Formula & System & Method & Remark & Result \\
\hline
Ru(0001)-(2×2) with 0.25 ML of O in hcp sites & surface Ru atom (bonded to O and 9 Ru, and to P of the adsorbate; 1.0 Å below the adsorbate-free surface's top heavy atom; one of 2 alike) beside reacted PH3 (split into PH2 (on Ru) and H (on Ru)), 0.99 nm⁻² coverage & PBEsol ΔSCF on r2SCAN+rVV10 geometries & its lab check passed, but had no case like this; other products may be lower & core-level Ru 3d5/2 binding energy (from the Fermi level, calibrated to one measured line) 280.03 eV; core-level Ru 3d5/2 binding-energy shift (relative to the substrate's own line) 0.04 eV \\
pristine RuAl(110) & surface Ru atom (bonded to 6 Al and 4 Ru, and to Cl of the adsorbate; level with the adsorbate-free surface's top heavy atom) beside intact adsorbed WOCl4, 1.00 nm⁻² coverage & PBEsol ΔSCF on r2SCAN+rVV10 geometries & its lab check passed, but had no case like this; its calibration, in a metal, may not carry over; at best metastable, as a reacted form is lower & core-level Ru 3d5/2 binding energy (from the Fermi level, calibrated to one measured line) 278.60 eV \\